According to HSE06 ΔSCF on r2SCAN+rVV10 geometries, an O atom (in C4H11O2Si; bonded to H and Si; accepting an H bond from O, donating an H bond to O) of the adsorbed product of the step O-Si(nPr)(OMe)2* + H2O → O-Si(nPr)(OH)(OMe)* + MeOH (earlier: Si(nPr)(OMe)3 binds at O-H and loses OMe as MeOH) on α-cristobalite SiO2 (101) with silanol number αOH = 4.9 nm⁻² (single silanols) (surface coverage 0.61 nm⁻²) (remark: its lab check passed, but had no case like this; the product may have lower forms) has a core-level O 1s binding energy (from the vacuum level of the adsorbate-free surface, calibrated to one measured line) of 538.31 eV and a core-level O 1s binding-energy shift (relative to the substrate's own line) of 0.36 eV.